DFT results

HfGeN₂O (I4mm) was studied in MS0, where its heat of formation equals -1.2 eV per atom.
Rb₅LiO₆ (Imm2) was studied in HSE06, where its heat of formation equals -1.1 eV per atom.
RaIn₂H₆ (R3m) was studied in PET-MAD-S 1.6 (machine-learned potential), where its heat of formation equals 0.1 eV per atom.
Within r2SCAN-L, LaPdGa (Imm2) (remark: doubtful: it includes the strain energy of another functional's geometry) is found to have a heat of formation of -0.9 eV per atom.
LaAlBr₆ (Fm3̄m) was studied in AM05, where its heat of formation equals -1.5 eV per atom.
Mg₃Y₂Mn (P4/mmm) was studied in GGA-PBEsol, where its heat of formation equals 0.1 eV per atom.
RbNa₂Bi (Fm3̄m) was studied in HSE06, where its heat of formation equals -0.4 eV per atom.
Y2Si (I4/mcm) was studied in optB86b-vdW (remark: doubtful: it includes the strain energy of another functional's geometry), where its heat of formation equals -0.5 eV per atom.
AgAuTlBiCl₆ (R3) was studied in GGA-PBEsol, where its heat of formation equals -0.7 eV per atom.
HfTa₂C₂ (Immm) was studied in GGA-PBEsol, where its heat of formation equals -0.7 eV per atom.
Within vdW-DF-C09, VPd₂Cu (P4/mmm) is found to have a heat of formation of -0.2 eV per atom.
NbPtIn (F4̄3m) was studied in RPA@r2SCAN, where its heat of formation equals -0.5 eV per atom.
Ni₂CuIn (Fm3̄m) was studied in r²SCAN, where its heat of formation equals 0.0 eV per atom.
Within AM05, YAuSi (P6₃mc) is found to have a heat of formation of -0.9 eV per atom.
Within rVV10, CaOBr (C2/m) is found to have a heat of formation of -2.3 eV per atom.
InGa₅As₆ (R3) was studied in PET-MAD-S 1.6 (machine-learned potential), where its heat of formation equals -0.4 eV per atom.
MoZr₂Se₃Te₃ (Cm) was studied in HSE06 (remark: not the ground state; doubtful: it includes the strain energy of another functional's geometry), where its heat of formation equals -0.9 eV per atom.
Within r²SCAN, MgPb3S4 (C2/m) is found to have a heat of formation of -0.9 eV per atom.
Within r²SCAN, Tl2PbI3Cl (Cm) is found to have a heat of formation of -1.0 eV per atom.
Within r²SCAN, TaMoSi (Cmcm) is found to have a heat of formation of -0.4 eV per atom.
LaHgAsO (P4/nmm) was studied in HSE06, where its heat of formation equals -1.8 eV per atom.
TaNb₂C₃ (P4/nmm) was studied in LDA (remark: doubtful: it includes the strain energy of another functional's geometry), where its heat of formation equals -0.7 eV per atom.
Within PBEsol+D3(BJ), NaSnP (P63mc) is found to have a heat of formation of -0.3 eV per atom.
TiFeCoGa (F4̄3m) was studied in LDA, where its heat of formation equals -0.6 eV per atom.